First-principles data

1. InGaZnO4 in the amorphous state, O atom (bonded to 1 Ga and 3 Zn; 3.41 Å from the defect) at interstitial H (charge -1; as a hydroxyl; nearest metals Zn at 2.5 Å, Zn at 2.5 Å, Ga at 2.7 Å, In at 2.9 Å and Ga at 3.0 Å): HSE06 on r2SCAN geometries (remark: such values missed their lab check; a learned potential made the glass; it may ionize in a larger cell; metals trap two of the electrons, and in HSE06 such forms are almost never as stable as charge +1) ¹⁷O NMR quadrupolar coupling parameter C_Q -2.25 MHz